Calculated properties

Cu(100) with 25% of its top-layer atoms replaced by Pd was studied in r²SCAN+rVV10 (remark: the added element's arrangement is assumed), where its work function equals 4.8 eV.
As measured, CoSi (P213) has a work function of 4.87 eV (polycrystal). Within rev-vdW-DF2, a (201) slab of cobalt monosilicide (CoSi) (space group P2$_{1}$3) (outer planes as cut: Co/Co/Co/Si at depths of 0.0/0.4/0.6/0.8 Å) (remark: not checked against measurements) is found to have a work function of 4.6 eV.
Within PBEsol, cleavage fracture on a (110) plane decorated with Ni_Fe substitutional defects in iron (Fe) (space group Im$\bar{3}$m) (Ni at the cleaved surface after relaxation, Ni areal density 4.55 nm⁻², i.e. 1 per 4 in-plane primitive cells, uncharged cell, interlayer spacing 1.97 Å at the cut) is found to have a work function (of the face with Ni) of 4.9 eV.
A (221) slab of cobalt disilicide (CoSi$_{2}$) (fluorite structure, unreconstructed, stoichiometric, vicinal to (111), terraces terminated by a complete Si-Co-Si trilayer, most stable edge termination in PBEsol at mid-range chemical potentials, lowest-coordinated atom 6-fold Co) was studied in PBEsol (remark: not checked against measurements), where its work function equals 5.0 eV.